DFT results

[HSE06] cesium selenocyanate (space group No. 62): computed least direct gap = 4.93 eV, computed band gap with spin-orbit coupling = 4.92 eV
[HSE06] Eu3F2K9O32Si12 (space group No. 2): computed least direct gap = 4.07 eV
[r2SCAN+U] Ba2CoLa2O12Te2 (space group No. 148): computed least direct gap = 3.23 eV, computed band gap with spin-orbit coupling = 3.20 eV
[HSE06] SrPb2CdCl8 (space group P2/m): computed least direct gap = 4.32 eV, computed band gap with spin-orbit coupling = 3.77 eV, computed least direct gap with spin-orbit coupling = 3.77 eV
[r2SCAN] CaLa2BiO6 (space group R3): computed least direct gap = 0.61 eV, computed band gap with spin-orbit coupling = 0.52 eV
[r2SCAN+U] cobalt fluoride (space group No. 60): computed least direct gap = 3.88 eV
[r2SCAN] Rb4H4Te2O10·10H2O (space group No. 2): computed least direct gap = 4.05 eV, computed band gap with spin-orbit coupling = 4.04 eV
[HSE06] MnV2TeO7 (space group P-1): computed least direct gap = 2.84 eV, computed band gap with spin-orbit coupling = 2.80 eV